CuBe<sub>2</sub>GaTe<sub>4</sub> (space group I-42m) was studied in r2SCANh, where its magnetic moment equals 0.00 Bohr magnetons per atom.
Within r2SCAN meta-GGA, PrAgZn (space group Imm2) (remark: 4f moments left out) is found to have a magnetic moment of 0.00 Bohr magnetons per atom.
PaCu<sub>2</sub>In (space group Fm-3m) was studied in phonons alone in r2SCAN, at 300 K, where its electronic mean free path ℓ at T = 300 K calculated with r²SCAN equals 7.9 nm.
Y<sub>3</sub>SiTe<sub>2</sub> (0 1 0) (space group Immm) was studied in r2SCAN+rVV10, where its work function equals 3.18 eV.
Within HSE06, with r2SCAN's spin-orbit correction, MgHgZn<sub>2</sub>S<sub>4</sub> (space group I-4) (wavelength: 355, thickness: 2000, diameter: 50, bias: 3, gap: HSE06, bands: semilocal) is found to have a calculated bandgap of the photodiode absorber of 2.59 eV.
Within r2SCAN meta-GGA, BaBiSe<sub>3</sub> (space group P2<sub>1</sub>2<sub>1</sub>2<sub>1</sub>) is found to have a r2SCAN-BTE κ<sub>l</sub> ∥ a at 300 K of 0.52 W/m-K, a lattice thermal cond. κ<sub>latt</sub> ∥ b (T = 300 K, r2SCAN, Boltzmann eq.) of 0.37 W/m-K, a phonon thermal conductivity along the c axis at 300 K from r2SCAN Boltzmann transport calculations of 0.49 W/m-K, a phonon mean free path at which the normalized cumulative κ<sub>L</sub> reaches 0.5 (BTE with r2SCAN, T = 300 K) of 15.6 nm, an isotope-pure κ<sub>ph</sub> at T = 300 K, averaged over directions (BTE, r2SCAN) of 0.46 W/m-K and a Γ<sub>4ph</sub>/Γ<sub>total</sub> of heat-carrying phonons at 300 K (r2SCAN, BTE) of 12.2 %.
HoAu<sub>3</sub>Al<sub>7</sub> (11-23) (space group R-3c) was studied in r2SCAN+rVV10, where its work function equals 4.13 eV.
MgZr<sub>5</sub>N<sub>6</sub> (space group C2/m) was studied in r2SCAN+rVV10, where its lowest plasma energy E<sub>p</sub> over electric-field directions equals 4.75 eV, its intermediate-to-maximum principal plasma frequency ratio equals 0.88, its solar absorptivity of a planar surface equals 30 %, its light transmittance τ<sub>v</sub> of a layer of thickness 10 nm under daylight illumination equals 70 %, its −Re(ε)/Im(ε) at a wavelength of 633 nm equals 2.66 and its R(633 nm) equals 82 %.
Within r2SCAN meta-GGA, Y<sub>3</sub>AlSe<sub>6</sub> (space group Cmc2<sub>1</sub>) is found to have a G-modulus of 27 GPa and a Young's modulus of 71 GPa.
The (100) surface of SrAlSiN3 (space group P21) was studied in r2SCAN meta-GGA, where its ionization energy equals 3.60 eV.
Within r2SCAN meta-GGA, AgCd<sub>2</sub>BS<sub>4</sub> (space group Pmn2<sub>1</sub>) is found to have a mass per unit volume of 4.75 g cm⁻³, a formation energy with respect to competing phases of 23 meV/atom and an E<sub>coh</sub> of 3.43 eV/atom.
HoBr<sub>2</sub>F (space group Cmcm) was studied in the Bethe-Salpeter equation for an X-ray absorption spectrum (on r2SCAN's bands), where its σ<sub>abs</sub> at the first F K-edge XAS peak (BSE) equals 1.52 Mb.